Calculated properties

| Compound | System | Functional | Remark | log10 of the rate constant (s⁻¹) for reaction from the adsorbed state at 300 °C | log10 of the rate constant (s⁻¹) for reaction from the adsorbed state at 400 °C |
|---|---|---|---|---|---|
| α-cristobalite SiO2(101) with 4.9 single silanols per nm² | reaction O-SiHCl2* + H2O → O-SiCl2(OH)* + H2 (co-reactant's ligand exchange; following O-H* + SiHCl3 → O-SiHCl2* + HCl; the grafted Si is bonded to one O of the surface), 1.63 nm² cell | transition-state theory on HSE06-D3(BJ)//r2SCAN+rVV10 with a CCSD(T) cluster correction | r2SCAN+rVV10 missed its lab check on barriers | -1.9 | 0.0 |